First-principles data

We ran r2SCAN+rVV10 on Ir2GeTe (space group Pmc21) and found that its net magnetic moment is 0.00 μB/atom.

When KPdF5 (space group P212121) is calculated with r2SCAN meta-GGA, the net magnetic moment is 0.00 μB/atom.